ZrVSi2 (Pmmm); LDA; cell volume per atom 14.7 Å^3/atom
cubic PbZrO3 (Pm-3m); GGA-PBE (remark: doubtful); formation energy from the elements -2.41 eV per atom
ordered TiGe0.5Si1.5 (P2/c); GGA-PBE; average DOS within approximately ±0.4 eV of the Fermi level 0.368 states/eV per atom
Sc3CoBC3 (Cm), under uniaxial strain of +0.75% in the [100] direction; PET-OMat-S (machine-learned potential); strain energy E_s 0.481 meV atom⁻¹; uniaxial stress σ (positive in tension) 1.812 GPa